Hf5Ni8Ga3 (Pm-3m, cubic) by PBE => shear modulus 29.2 GPa, Young's modulus 82 GPa
LiCu2NiS4 (I-42m) by r²SCAN => density 3.75 g/cm³, energy above competing phases 122 meV/atom, cohesive energy 3.69 eV/atom, states at Fermi level 0.54 per eV per atom
TiS (R-3m, rhombohedral) by r²SCAN => density 4.21 g/cm³, energy above competing phases 167 meV/atom, cohesive energy 5.30 eV/atom, states at Fermi level 0.71 per eV per atom; vs measured: TiS (hexagonal, P63/mmc): density 4.46 g/cm³ (theoretical density)
Li2HfTaO4 (I-4m2) by r²SCAN => volume 9.6 Å³/atom
TlBiS2 (R-3m, rhombohedral) by r2SCAN+rVV10 => density 7.41 g/cm³, energy above competing phases -23 meV/atom, cohesive energy 3.26 eV/atom
perovskite CeTaN3 (Pnma, orthorhombic) by PBE => computed least direct gap 0.26 eV
Ag5H2F12 (P2_1/c, monoclinic) by r²SCAN (remark: the magnetic order is undecided) => largest atomic moment 0.53 μB, magnetisation 0.05 T
AgSbTeO6 (P312, trigonal) by r²SCAN => computed band gap 0.69 eV
Li2EuBe2Si2 (R-3m, rhombohedral) by r2SCAN+rVV10 => bulk modulus 57 GPa
TaIr3Ge4 (Pm), no spin by r²SCAN => bulk modulus 183 GPa
Fe7Ge (Im-3m, cubic), transition: Curie by PBE linear response, Monte Carlo => Curie temperature by linear response 959 K
RbCuThS3 (Cmcm) by HSE06 => band gap by HSE06 3.02 eV
CoS (P4/nmm) by r2SCAN+rVV10 => energy of formation -0.36 eV/atom; vs measured: CoS (P63/mmc): formation enthalpy -82.8 kJ/mol
Ba2SnTe3 (Imm2) by r2SCAN+rVV10 => volume 40.2 Å³/atom
Zr4Sb5 (P6_3/mcm, hexagonal) by r2SCAN+rVV10 => volume 23.1 Å³/atom
Nb2SCl3 (C2/m, monoclinic) by r²SCAN => energy of formation -1.41 eV/atom
Sr6NiGaSn (Immm, orthorhombic) by PBE => net moment 0.00 μB/atom
BaCu2P2 (I4/mmm, tetragonal) by r²SCAN => density 6.03 g/cm³, energy above competing phases 77 meV/atom, cohesive energy 3.90 eV/atom, states at Fermi level 0.13 per eV per atom
CdIn4P4Se (R3m, rhombohedral) by HSEsol => computed least direct gap 1.23 eV, density 5.03 g/cm³, energy above competing phases 13 meV/atom
Ce2Ti3Ge4 (P21/c) by PBE => volume 19.4 Å³/atom
LuAgSb2 (P4/nmm, tetragonal) by r²SCAN => density 9.16 g/cm³, cohesive energy 3.64 eV/atom, states at Fermi level 0.261 per eV per atom
Ba3BeSe4 (I-43m) by r2SCAN+rVV10 => net moment 0.00 μB/atom
Ti2RhIrBi2 (P-4m2, tetragonal), compare: mixture by RPBE => band gap in RPBE 0.74 eV
IrTeBr (F-43m, cubic) by optB86b-vdW => volume 27.4 Å³/atom
Rb2Cr3Te2S2 (Fmm2, orthorhombic) by r2SCAN+rVV10 => density 4.31 g/cm³, energy above competing phases 87 meV/atom, cohesive energy 3.51 eV/atom
MoO2F2 (R3) by r2SCAN+rVV10 => computed least direct gap 4.06 eV
LiNbO2 (P6_3/mmc, hexagonal) by r²SCAN => computed least direct gap 1.84 eV
Nb9C8S2 (P-6m2, hexagonal) by PBE => volume 13.1 Å³/atom
Na2Au2In (P-3m1, trigonal) by r²SCAN => energy of formation -0.31 eV/atom
NiZr2S4 (Cm, monoclinic) by r²SCAN => electronic permittivity by r2SCAN 16.02
CrF2 (P2_1/c, monoclinic) by r2SCAN+U fit to orders => magnon bandwidth by the fit to orders 12 meV, Curie-Weiss temperature by the fit to orders 47 K, spin-wave stiffness by the fit to orders 11 meV Å²
Ag4TiTe4 (I-42m, tetragonal) by r2SCAN+rVV10 => volume 28.8 Å³/atom